r2SCAN run on Cl in hcp Ru at the symmetric tilt grain boundary with boundary plane (11-24) and rotation axis [1-100], area per solute atom of 0.65 nm² (remark: only its sign was checked against measurements; the host has moments that may be an artifact) finished: ΔW_sep per solute atom (Rice-Wang), solute at the most stable site of either fracture surface, negative for embrittlement = -4.82 eV, W_sep(segregated) − W_sep(clean), solute at the lowest-energy site on either fracture surface = -1.20 J/m^2